Calculated properties

With rev-vdW-DF2, we obtain for the band of the antisymmetric Hf-O stretch of O bonded to three Hf and Mo (mixed with the Hf-O stretch of O bonded to Hf and Mo; Mo-O stretch of O bonded to three Hf and Mo; one mode per cell) at the reacting site before the step O-MoO2Cl* + H2O → O-MoO2(OH)* + HCl (earlier: MoO2Cl2 binds at O-H and loses Cl as HCl) on hydroxylated monoclinic HfO2(-111) with terminal and bridging OH densities of 2.3 and 2.3 nm⁻² respectively (cell area 1.3 nm²) (remark: not checked against measurements; less sure, as it couples to atoms that were held) an integrated IR absorption intensity per cell, polarised along the surface normal of 0.2 km/mol.
Calculations on the band of the umbrella of CH3 bonded to C (mixed with the wag of CH2 bonded to C and N; 2 modes per cell) at the reacting site before the step O-H* + (O)2Hf(NEtMe)2* → (O)3Hf(NEtMe)* + HNEtMe (earlier: Hf(NEtMe)4 binds at O-H and loses NEtMe as HNEtMe, then the grafted group loses NEtMe as HNEtMe to another O-H) on amorphous SiO2 with a surface OH density of 4.1 nm⁻² (cell area 1.5 nm²) with r2SCAN+rVV10 (remark: not checked against measurements; one small patch, and a learned potential made the glass) yield an integrated IR absorption intensity per cell, polarised along the surface normal of 2.3 km/mol.
Calculations on the band of the antisymmetric Si-N stretch of N bonded to Hf and three Si (mixed with the skeletal bend at Si bonded to four N; the higher in wavenumber of 2 such; 4 modes per cell) at the reacting site after the step N-Hf(NH2)(NMe2)2* + NH3 → N-Hf(NH2)2(NMe2)* + HNMe2 (earlier: Hf(NMe2)4 binds at N-H and loses NMe2 as HNMe2, then NH3 replaces the grafted group's NMe2 with NH2, releasing HNMe2) on β-Si3N4(0001) (NH2: 6.0 nm⁻², NH: 6.0 nm⁻²) (cell area 1.5 nm²) with DFT (PBEsol) (remark: not checked against measurements; another conformer than in r2SCAN+rVV10; the product may have lower forms; rough, from few k-points) yield an IIR per cell (in-plane, x + y) of 1600 km/mol.
With rev-vdW-DF2, we obtain for the band of the symmetric C-H stretch of CH3 bonded to N (5 modes per cell) at the reacting site after the step Hf(NMe2)4 → Hf(NMe2)3* + NMe2* on bare Ir(111) (1.0 nm² cell) (remark: not checked against measurements; the product may have lower forms) an integrated IR absorption intensity per cell, polarised along the surface normal of 90 km/mol.
With rev-vdW-DF2, we obtain for the band of the Al-C stretch of CH3 bonded to Al (mixed with the rock of CH3 bonded to Al; one mode per cell) at the reacting site after the step AlMe3 → AlMe2* + Me* on Ru(0001) surface with a (2×2) overlayer of O in hcp hollows at 0.25 ML coverage (cell area 1.0 nm²) (remark: not checked against measurements; the product may have lower forms) an integrated IR absorption intensity per cell, polarised along the surface normal of 26 km/mol.
Calculations on the band of the rock of CH3 bonded to C (mixed with the C-C stretch of CH3 bonded to C; the 3rd highest in wavenumber of 4 such; 2 modes per cell) at the reacting site before the step O-AlMe(OiPr)* + H2O → O-Al(OH)(OiPr)* + CH4 (earlier: AlMe2(OiPr) monomer binds at O-H and loses Me as CH4) on amorphous InGaZnO4 with a surface OH density of 6.9 nm⁻² (cell area 1.2 nm²) with DFT (PBEsol) (remark: not checked against measurements; one small patch, and a learned potential made the glass) yield an integrated IR absorption intensity per cell, polarised along the surface normal of 0.4 km/mol.
Calculations on the band of the symmetric Si-H stretch of SiH2 bonded to two Ge (one mode per cell) at the reacting site before the step SiH2* → Si* + H2(g) (bridging the two atoms of one dimer (Ge and Ge)) on otherwise H-covered Si(001)-2×1, with its top layer of Ge (cell area 2.4 nm²) with DFT (PBEsol) (remark: not checked against measurements) yield an integrated IR absorption intensity per cell, polarised along the surface normal of 34 km/mol.
With DFT (PBEsol), we obtain for the band of the Ge-H stretch of GeH bonded to three Ge (one mode per cell) beside the reacting site before the step GeH4(g) → GeH3* + H* (at two bonded surface atoms (bare Ge and bare Ge)) on Ge(110) covered with hydrogen except at the reacting site (cell area 1.4 nm²) (remark: not checked against measurements) an integrated IR absorption intensity per cell, polarised along the surface normal of 14 km/mol.